Computed values

Gd$_{2}$ZnO$_{4}$ (gadolinium zinc oxide) [#12] was studied in r2SCAN, where its electron effective mass m$_{n}$* (density of states) equals 0.55 mₑ, its N$_{C}$ (300 K) equals 1e+19 per cm³, its spacing of the two lowest conduction bands in the spin channel of the CBM equals 0.76 eV, its m$_{h}$ equals 2.7 mₑ, its hole DOS effective mass equals 4.0 mₑ and its valence-band effective DOS at 300 K equals 2e+20 per cm³.

NiMn$_{3}$O$_{8}$ (nickel manganese oxide) [#166] was studied in r2SCAN+U, where its electron effective mass m$_{n}$* (density of states) equals 3.0 mₑ, its N$_{C}$ (300 K) equals 1.3e+20 per cm³, its spacing of the two lowest conduction bands in the spin channel of the CBM equals 0.16 eV, its m$_{h}$ equals 5.3 mₑ, its hole DOS effective mass equals 14 mₑ and its valence-band effective DOS at 300 K equals 1.3e+21 per cm³.

Within r2SCAN+U+rVV10, Li$_{2}$TlMnBr$_{6}$ (lithium thallium manganese bromide) [#148] is found to have an electron effective mass m$_{n}$* (density of states) of 1.3 mₑ, a N$_{C}$ (300 K) of 3.6e+19 per cm³, a spacing of the two lowest conduction bands in the spin channel of the CBM of 0.01 eV, a m$_{h}$ of 5.0 mₑ, a hole DOS effective mass of 3.9 mₑ and a valence-band effective DOS at 300 K of 1.9e+20 per cm³.

Within r2SCAN, KGdO2 [P63/mmc] is found to have an electron effective mass m$_{n}$* (density of states) of 1.7 mₑ, a N$_{C}$ (300 K) of 5.6e+19 per cm³, a spacing of the two lowest conduction bands in the spin channel of the CBM of 0.00 eV, a m$_{h}$ of 4.0 mₑ, a hole DOS effective mass of 10 mₑ and a valence-band effective DOS at 300 K of 8.3e+20 per cm³.